DFT results

Q: What does DFT (PBEsol) give for Li2Mn3VO8 [R-3m]?
A: The lattice parameter a is 5.712 angstrom, the lattice parameter c is 14.17 angstrom, the crystallographic density D$_{x}$ is 4.451 g/cm^3 and the average distance from each atom to its closest neighbor is 1.927 angstrom.